compound; symmetry; method; result
BaNbSbO6; P312; r²SCAN; "density 5.23 g/cm³; energy above competing phases 47 meV/atom; cohesive energy 5.67 eV/atom"
Ti2PTe2; P-3m1; r2SCAN+rVV10; "density 5.70 g/cm³; energy above competing phases -11 meV/atom; cohesive energy 4.72 eV/atom; states at Fermi level 0.39 per eV per atom"
CaZn3Ti4O12; Im-3; r²SCAN; "density 5.01 g/cm³; energy above competing phases 44 meV/atom; cohesive energy 5.77 eV/atom"
pyrochlore Y2Pt2O7; -; r²SCAN; "density 8.54 g/cm³; energy above competing phases -120 meV/atom; cohesive energy 5.82 eV/atom"
NiPt4Ga2; Ibam; r²SCAN; "density 15.99 g/cm³; cohesive energy 5.16 eV/atom; states at Fermi level 0.419 per eV per atom"
AlSbO4; P2/c; r²SCAN; "density 5.89 g/cm³; energy above competing phases 11 meV/atom; cohesive energy 5.22 eV/atom"
Sc2Ru3Sn2; I4/mmm; r²SCAN; "density 8.52 g/cm³; energy above competing phases 226 meV/atom; cohesive energy 5.14 eV/atom; states at Fermi level 0.46 per eV per atom"
CaSn3O7; P-1; r²SCAN; "density 6.01 g/cm³; cohesive energy 4.95 eV/atom"
La3Pd4Sb4; Immm; r²SCAN; "density 8.14 g/cm³; energy above competing phases 39 meV/atom; cohesive energy 4.58 eV/atom; states at Fermi level 0.37 per eV per atom"
TaMo2N4; Pmma; r²SCAN; "density 9.18 g/cm³; cohesive energy 6.21 eV/atom; states at Fermi level 0.174 per eV per atom"
Ag2CuReO4Te; P212121; r²SCAN; "density 5.74 g/cm³; energy above competing phases 54 meV/atom; cohesive energy 4.33 eV/atom"
BaZn3Al2; Cmmm; r²SCAN; "density 5.28 g/cm³; cohesive energy 2.50 eV/atom; states at Fermi level 0.272 per eV per atom"
BaCd26S27; Fm-3m; r2SCANh; "density 5.86 g/cm³; energy above competing phases 99 meV/atom"
YScGa; I4/mmm; r²SCAN; "density 4.68 g/cm³; energy above competing phases 16 meV/atom; cohesive energy 4.22 eV/atom; states at Fermi level 0.48 per eV per atom"
BPH; P3m1; r²SCAN; "density 2.11 g/cm³; energy above competing phases 23 meV/atom; cohesive energy 4.28 eV/atom"
LaCo4B; P6/mmm; r²SCAN; "density 8.20 g/cm³; energy above competing phases 96 meV/atom; cohesive energy 4.94 eV/atom; states at Fermi level 0.56 per eV per atom"